GGA-PBE gives tetragonal NiCoSi2 [P4/mmm, tetragonal] a crystal density of 6.551 g/cm³, an average nearest-neighbor distance ⟨dNN⟩ of 2.419 Å, an a-axis length of 2.802 Å, a lattice parameter c of 5.611 Å and a mean distance d_avg of the 14 nearest atoms from the Ni site of 2.599 Å.